DFT results

PET-MAD-S 1.6 (machine-learned potential) predicts that Mg6ScY [P4/mmm, No. 123] has a softest optical mode frequency at q = 0 (negative if unstable) of 123.2 cm-1.
MS1 predicts that AuSc2 [I4/mmm, No. 139] has a density of states within about 0.2 eV of the Fermi energy of 1.629 states/eV per atom and an average Fermi velocity of 2.452 10⁵ m/s.
PBEsol+DMFT gives TiWSe4 [Cmmm, No. 65] a calculated VBM–CBM gap of 0.0 eV.
GGA-PBEsol gives BiZnMgSbN4 [Pc, No. 7] (biaxially strained by +2% in the (001) plane, cell otherwise fixed) a median energy of optical excitations of 3.988 eV, an E(ε) − E(0) of 8.126 meV atom⁻¹ and a ⟨σ_∥⟩ (tension positive) of 4.429 GPa.
r²SCAN predicts that CdAg2SiSTe3 [P1, No. 1] (P1 ordering, 67% unlike pairs) has a mean atomic volume of 29 Å³ per atom.
optB88-vdW predicts that Nb2CSe2 [P-3m1] has a density of states within about 0.2 eV of the Fermi energy of 0.225 states/eV per atom.
HISS gives Ta3C2 [Cmcm, No. 63] a density of states within about 0.2 eV of the Fermi energy of 0.309 states/eV per atom.
GGA-PBEsol gives Al2B6N5P3 [P3m1, No. 156] a bulk modulus B_0 of 211 GPa.
r²SCAN gives LaCr4Se8 [R-3m] (spins ferromagnetic) an E_f of -1.1 eV atom⁻¹.
DFT-LDA predicts that rhodochrosite (MnCO3) [R-3c] has an effective mass of electrons of 1.60 m₀.
HSE gives Sc2Co9Ga [P4/mmm] a mean atomic volume of 14 Å³ per atom.
HSE gives Fe2Y2O5 [P4_2/m, No. 84] a largest on-site spin moment of 1.942 μB.